amorphous InGaZnO4 of low density (5.24 g/cm³), In atom (bonded to 4 O and 1 H; to 6 O without the defect; 1.87 Å from the defect) at interstitial H (charge -1; as H on metal; nearest metals In at 1.8 Å, In at 1.9 Å, Zn at 2.8 Å, Zn at 3.0 Å and Zn at 3.3 Å); DFT-r2SCAN (remark: such values missed their lab check, which had only other elements; a learned potential made the glass; usually not the lowest form at this charge; includes a lasting rearrangement of the glass); quadrupole coupling C_Q of ¹¹⁵In: 202 MHz; field-gradient asymmetry η: 0.53